Ba8Sb5Te in I-4, neutral Ba vacancy (V(Ba)) (site 1 of 2), 28-atom cell, μi = μi(pure element) by PBEsol -> E_f 3.63 eV
Na2SnBr4 in Cmmm, neutral native Sn interstitial (Sn(i)), 28-atom cell, μi = μi(pure element) by HSE06 -> E_f 2.07 eV
CsMg2Zn2As3 in P-4m2, neutral As vacancy (V(As)) (4-fold site), 32-atom cell, μi = μi(pure element) by r²SCAN+D3(BJ)-ATM -> E_f 2.70 eV
Pt5Ni6 in P1, neutral Ni vacancy (V(Ni)) (site 5 of 6), in the nickel-rich limit, using a cell of 33 atoms by PBEsol -> E_f 1.42 eV
ordered Ta0.5Nb0.5As0.125P0.875 in Cm, neutral Nb vacancy (V(Nb)) (site 4 of 4), 32-atom cell, μi = μi(pure element) by MS-PBEl (remark: doubtful: it includes the strain energy of another functional's geometry) -> E_f 4.68 eV
Ti2MnIr2CoAl2 in P-4m2, neutral Ti vacancy, 32-atom cell, from the pure elements by r²SCAN (remark: doubtful) -> E_f 2.71 eV
Zr5Cu3 in P4/mmm, neutral Cu vacancy (V(Cu)) (12-fold site), in the copper-rich limit, using a cell of 32 atoms by PET-OMAD-S (machine-learned potential) (remark: doubtful: the cells may differ in a second way, such as a distortion that only some of them made, so their differences needn't come from the stated change) -> E_f 0.86 eV
La5Rh2Au in Fmmm, neutral Rh vacancy (V(Rh)) (site 1 of 2), 32-atom cell, μi = μi(pure element) by r²SCAN -> E_f 2.29 eV
Hf7C3 in R-3m, neutral Hf vacancy (V(Hf)) (site 1 of 4), in the hafnium-rich limit, using a cell of 30 atoms by optB88-vdW (remark: doubtful: it includes the strain energy of another functional's geometry) -> E_f 2.99 eV
Hf3Ti7Ga3Sb3 in P-62m, neutral Sb vacancy (V(Sb)), 32-atom cell, μi = μi(pure element) by PET-OMAD-S (machine-learned potential) -> E_f 3.33 eV
Ga2BAs3 in I-4m2, neutral As antisite on the B site (As(B)), 54-atom cell, μi = μi(pure element) by r²SCAN (remark: doubtful) -> E_f 0.45 eV
Cd4Hg2S5Te in C222, neutral Cd vacancy (V(Cd)), 24-atom cell, μi = μi(pure element) by mBEEF (remark: doubtful: it includes the strain energy of another functional's geometry) -> E_f 3.64 eV
Ag9ZnIn2 in P4/mmm, neutral native Ag interstitial (Ag(i)), 24-atom cell, μi = μi(pure element) by BLYP (remark: doubtful: it includes the strain energy of another functional's geometry) -> E_f 4.42 eV
Mg2GeO4 in Fddd, neutral O vacancy (V(O)), 28-atom cell, μi = μi(pure element) by HSE06 (remark: doubtful: it includes the strain energy of another functional's geometry) -> E_f 3.64 eV
LaZrNi2Ge2 in P-3m1, neutral Ni antisite on the La site (Ni(La)), 24-atom cell, μi = μi(pure element) by PET-OMat-S (machine-learned potential) -> E_f 3.64 eV
Sr2PdCuAs2 in P-6m2, neutral As antisite on the Cu site (As(Cu)), 24-atom cell, μi = μi(pure element) by PBEsol -> E_f 0.27 eV
Pt5PbSi in P4/mmm, neutral Pt antisite on the Si site (Pt(Si)), 28-atom cell, μi = μi(pure element) by LDA (remark: doubtful: it includes the strain energy of another functional's geometry) -> E_f 3.95 eV
In5AlAs4Sb2 in P1, neutral Al-on-As antisite (site 2 of 4), 24-atom cell, from the pure elements by HSE06 (remark: doubtful: it includes the strain energy of another functional's geometry) -> E_f 2.73 eV
Pd2Ge in I4/mmm, neutral Ge vacancy (V(Ge)), in the palladium-rich limit, using a cell of 24 atoms by LDA (remark: doubtful: it includes the strain energy of another functional's geometry) -> E_f 1.66 eV
ordered In0.6Ga0.4As0.8Sb0.2 in Cm, neutral F interstitial (F(i)), 30-atom cell, μi = μi(pure element) by r²SCAN -> E_f -1.46 eV
HfPt6Ga in P4/mmm, neutral N interstitial, 32-atom cell, from the pure elements by HSE06 (remark: doubtful: it includes the strain energy of another functional's geometry) -> E_f 3.09 eV
Na3AlAs2 in Ibam, neutral Al vacancy (V(Al)), 48-atom cell, μi = μi(pure element) by r²SCAN+D3(BJ)-ATM -> E_f 3.83 eV
ordered PdNiGe0.5Si0.5 in P4mm, neutral Si antisite on the Pd site (Si(Pd)) (next to 4 Ge, 4 Ni, 4 Pd and 1 Si), 24-atom cell, μi = μi(pure element) by HSE06 (remark: doubtful: it includes the strain energy of another functional's geometry) -> E_f 3.24 eV
LiLa2FeO6 in R-3, neutral native O interstitial (O(i)), 40-atom cell, μi = μi(pure element) by PBEsol (remark: not the ground state) -> E_f 1.73 eV
Sc4SbS3 in P63/mmc, neutral Sb antisite on the Sc site (Sb(Sc)) (next to 3 S and 3 Sb), 48-atom cell, μi = μi(pure element) by r²SCAN+D3(BJ)-ATM (remark: doubtful) -> E_f 3.49 eV
Sr2Ir4AlGe3 in P-4m2, neutral Ge vacancy (V(Ge)) (4-fold site), 30-atom cell, μi = μi(pure element) by HSE06 (remark: doubtful: it includes the strain energy of another functional's geometry) -> E_f 2.78 eV
Cu3In2 in P-3m1, neutral In vacancy (V(In)), in the copper-rich limit, using a cell of 45 atoms by r²SCAN (remark: doubtful) -> E_f 1.20 eV
MgPd5Bi in P4/mmm, neutral native Mg interstitial (Mg(i)), 28-atom cell, μi = μi(pure element) by r²SCAN -> E_f -1.51 eV
CaPtGe in P31m, neutral Ca-on-Pt antisite (next to 6 Ca and 3 Ge), 27-atom cell, from the pure elements by HSE06 (remark: doubtful: it includes the strain energy of another functional's geometry) -> E_f 3.37 eV
MgMnSn4 in Fmmm, neutral Mn vacancy (V(Mn)), 24-atom cell, μi = μi(pure element) by r²SCAN+rVV10 -> E_f 0.92 eV
Mg3CdZn3O7 in Cm, neutral Zn vacancy (V(Zn)) (site 3 of 3), 28-atom cell, μi = μi(pure element) by MACE-MPA-0 (machine-learned potential) -> E_f 4.73 eV
MgIn5Se8 in I-4m2, neutral Se vacancy (V(Se)) (next to 3 In and 1 Mg), 28-atom cell, μi = μi(pure element) by PBEsol -> E_f 2.55 eV